Calculated properties

formula & symmetry & functional & result \\
\hline
CaPtAuGe2 (calcium platinum gold germanide) & P4/nmm & r2SCAN & interband ε2 at 0.5 eV 46; interband ε2 at 0.75 eV 42; interband ε2 at 1 eV 24; interband ε2 at 1.25 eV 19; interband ε2 at 1.5 eV 17; interband ε2 at 2 eV 14 \\
Mg2NiIr3Si4 (magnesium nickel iridium silicide) & P-4m2 & r2SCAN & mean Bader basin volume V_Bader of Mg 6.1 Å^3; mean Bader basin volume V_Bader of Ni 13.1 Å^3; mean Bader basin volume V_Bader of Ir 27.4 Å^3; mean Bader basin volume V_Bader of Si 10.9 Å^3 \\
BaIn2Sb4 & Pnma & r2SCAN+rVV10 shifted to the HSE06 gap & RI at 589 nm (along a) 5.19; n (E ∥ b, λ = 589 nm) 4.25; refractive index nc at 589 nm 4.86 \\
ScNiZn4 & C2/m & r2SCAN & R(450 nm) 54 %; R(550 nm) 58 %; R(633 nm) 63 %; R(650 nm) 63 % \\
Y3Ir4Sn4 & Immm & r2SCAN & Y 4d orbital occupancy per atom 2.0; occupied Y 4d band center relative to the Fermi level -2.52 eV; Ir 5d orbital occupancy per atom 8.2; occupied Ir 5d band center relative to the Fermi level -2.44 eV; Sn 5s orbital occupancy per atom 1.3; occupied Sn 5s band center relative to the Fermi level -8.28 eV \\
Sc5Ir6Sn & Immm & r2SCAN & magnetization M 0.07 Bohr magnetons per atom \\
ZrTi4Te8 (zirconium titanium telluride) & R-3m & r2SCAN+rVV10 & elastic constant C11 96.1 GPa; elastic constant C12 22.5 GPa; elastic constant C13 30.4 GPa; elastic constant C33 78.7 GPa; elastic constant C44 36.9 GPa; elastic constant C14 -11.2 GPa \\
LiTiI4 & P2/m & r2SCAN+U+rVV10 shifted to the HSE06 gap & refractive index in the long-wavelength limit 2.24; high-frequency relative permittivity 5.02; index of refraction at 589 nm 2.43; long-wavelength refractive-index anisotropy 0.188; refractive-index anisotropy at 589 nm 0.310; direct-transition absorption onset at α = 1 × 10⁴ cm⁻¹ 2.52 eV \\
FePdSbO6 & P-31c & r2SCAN+U & splitting between the top valence band and the next same-spin band 0.06 eV \\
BaMgAl2Si (barium magnesium aluminum silicide) & Imm2 & r2SCAN & Ba 5p orbital occupancy per atom 6.0; occupied Ba 5p band center relative to the Fermi level -13.80 eV; Al 3p orbital occupancy per atom 2.6; occupied Al 3p band center relative to the Fermi level -2.89 eV; Si 3p orbital occupancy per atom 3.6; occupied Si 3p band center relative to the Fermi level -2.82 eV \\
AgPO4 & C2/c & r2SCAN shifted to the HSE06 gap & n (E ∥ b, λ = 589 nm) 2.32; 589 nm refractive index along an indicatrix axis inclined at 39° to a 2.48; principal index of refraction at λ = 589 nm with vibration direction 32° from c 2.73 \\
C14H16CdN10O8 & P-1 & r2SCAN & band gap Eg neglecting spin-orbit coupling (r2SCAN) 3.27 eV \\
Y3Al2Sn2 & Immm & r2SCAN & average Bader charge of Y 1.53 e; average Bader charge of Sn -2.19 e \\
Sr2AgAuBi2 intermetallic & P-6m2 & r2SCAN+rVV10 & Sr 4d partial density of states at the Fermi level per eV per Sr atom 0.017; Ag 4d partial density of states at the Fermi level per eV per Ag atom 0.006; Au 5d partial density of states at the Fermi level per eV per Au atom 0.016; Bi 6s partial density of states at the Fermi level per eV per Bi atom 0.006; Bi 6p partial density of states at the Fermi level per eV per Bi atom 0.054 \\
KNaMnBr4 (potassium sodium manganese bromide) & P2_1/m & r2SCAN+U+rVV10 & magnetization M 0.00 Bohr magnetons per atom \\
Os4Al13 intermetallic & C2/m & r2SCAN & shear modulus G 88.9 GPa; E-modulus 225 GPa; Poisson ratio (ν) 0.27; D_calc 7.11 g/cm^3; bulk modulus −V(∂P/∂V) 160 GPa; A^U 0.39 \\